At the r²SCAN+rVV10 level, Sb2SiTe4 [R-3m] shows a layer electron affinity of 4.13 eV, a layer thickness between outermost nuclei of 10.75 Å, a layer strain when freed of -0.3 %, a layer spacing in the crystal of 13.76 Å and a shortest contact between layers of 3.89 Å.
According to r²SCAN, the (101) surface of CuFeS2 [I-42d] (ending in half a plane of S over Fe, S and Cu) has a moment within spheres of topmost atoms (Fe) of 3.12 μB.
According to DD-RSH-CAM, As on In's site in ZnInGaO4 [R3m] (remark: further charges may be stable) has a transition level above valence band (+2/0) of 3.64 eV and a transition level below conduction band (+2/0) of 0.83 eV.
At the r²SCAN+U level, the (10-11) surface of rhombohedral O<sub>6</sub>Sc<sub>3</sub>V [#148] (a half-occupied layer of V termination above O) shows a tensile surface stress averaged over directions of 0.5 N/m.
According to HSE06, a Mn-for-Zn substitution in orthorhombic N<sub>4</sub>WZn<sub>3</sub> [#31] (4b (0.25, 0.33, 0.5)) has a transition level above valence band (+2/+1) of 0.15 eV, a transition level below conduction band (+2/+1) of 3.69 eV, a transition level above valence band (+1/0) of 0.59 eV and a transition level below conduction band (+1/0) of 3.26 eV.
At the r²SCAN level, the (1 0 0) surface of cubic Sm [#225] (Sm termination above Sm) shows an outer atoms move out from slab middle (Sm) of -0.16 Å.
At the r²SCAN with HSE06 band edges level, a S-for-O substitution in rhombohedral AuFO [#148] shows a unpaired electrons (charge +1) of 1 and a unpaired electrons (charge 0) of 0.00.
At the r²SCAN+rVV10 level, the (100) surface of SrTeO3·H2O [P21/c] (ending in H over O) shows an outer atoms move out from slab middle (H) of -0.88 Å.
At the r²SCAN+rVV10 level, monoclinic AuCuTe [#12] shows an exfoliation energy of 25.4 meV/Å², an exfoliation energy of 71 meV/atom, a layer states at Fermi level of 0.24 per eV per atom, a layer work function of 4.58 eV and a layer thickness between outermost nuclei of 4.92 Å.
According to r²SCAN, the (111) surface of Zr2TiAl [Fm-3m] (ending in Zr over Al) has a work function of 2.98 eV.
According to r²SCAN+rVV10, cubic Br<sub>8</sub>KPu<sub>3</sub> [#221] has a formation energy of -1.92 eV per atom.
At the r²SCAN+rVV10 with HSE06 band edges level, a F-for-Se substitution in trigonal Mo<sub>2</sub>SSe<sub>3</sub> [#156] (Wyck. 1a, frac. coords. 0 0 0.62) shows a zero phonon line (hole capture at charge 0) of 0.76 eV, a relaxation energy (hole capture at charge 0) of 0.35 eV, a mean phonon energy (hole capture at charge 0) of 22 meV, a lower bound on the Huang Rhys factor (hole capture at charge 0) of 16.0, a classical barrier to nonradiative capture (hole capture at charge 0) of 0.12 eV and an emission peak if radiative (hole capture at charge 0) of 0.41 eV.
According to r²SCAN, the (0001) surface of Cr2Te3 [P-31c] (ending in half a plane of Cr over 3 Te) has a moment within spheres of topmost atoms (Cr) of 3.75 μB.
According to r²SCAN, the neutral O vacancy in monoclinic Ag<sub>2</sub>O<sub>4</sub>SiZn [#7] (lattice site 2a (0.62 0.4 0.71), μ_O at the O-rich limit) has a unrelaxed formation energy of 4.75 eV and a change of net moment of 0.0 μB.
At the r²SCAN level, the Nb–Hf complex (Nb<sub>Zr</sub>–Hf<sub>Zr</sub>) in m-O<sub>2</sub>Zr shows a transition level above valence band (+1/0) of 3.24 eV and a transition level above valence band (0/-1) of 3.71 eV.
At the r²SCAN+rVV10 with HSE06 band edges level, the Sb vacancy in tetragonal Ga<sub>4</sub>Sb<sub>2</sub>SeSn [#121] shows a transition level above valence band (0/-1) of 0.02 eV, a transition level below conduction band (0/-1) of 0.65 eV, a transition level above valence band (-1/-2) of 0.61 eV, a transition level below conduction band (-1/-2) of 0.06 eV, a transition level above valence band (-2/-3) of 0.66 eV and a transition level below conduction band (-2/-3) of 0.01 eV.
At the r²SCAN+rVV10 level, the (1 0 0) surface of monoclinic NbSe<sub>3</sub> [#11] (Se termination above Se) shows a work function of 4.45 eV.
According to HSE06, the (0 0 1) surface of monoclinic ClGdMoO<sub>4</sub> [#12] (O termination above Mo, from the bulk band edges) has an electron affinity of 4.88 eV.
At the r²SCAN level, the (211) surface of Zr2Co [I4/mcm] (ending in Co over Zr) shows a moment within spheres of topmost atoms (Co) of 1.35 μB.
At the r²SCAN+rVV10 level, the (0 0 1) surface of monoclinic As<sub>2</sub>SSe<sub>2</sub> [#12] (As termination above Se) shows an outer atoms move out from slab middle (As) of -0.09 Å.
At the r²SCAN level, the (1 1 0) surface of monoclinic Ca<sub>2</sub>Hf<sub>3</sub>O<sub>8</sub> [#12] (O termination above O and Ca) shows an outer atoms move out from slab middle (O) of -0.12 Å.
At the r²SCAN with HSE06 band edges level, Si vacancy in SrTiSiO5 [C2/c] shows a transition level above valence band (+4/+3) of 1.02 eV, a transition level below conduction band (+4/+3) of 3.50 eV, a transition level above valence band (+3/+2) of 1.59 eV, a transition level below conduction band (+3/+2) of 2.93 eV, a transition level above valence band (+2/+1) of 1.79 eV and a transition level below conduction band (+2/+1) of 2.73 eV.
According to r²SCAN+U, the neutral O vacancy in monoclinic O<sub>3</sub>V<sub>2</sub> (Wyckoff site 8f, x = 0.15, y = 0.4, z = 0.76, O-rich chemical potential) has a formation energy of 6.06 eV.
According to r²SCAN+rVV10, the (100) surface of Tl2Hg3S4 [C2/c] (ending in TlS over S, from the bulk band edges) has an electron affinity of 3.79 eV.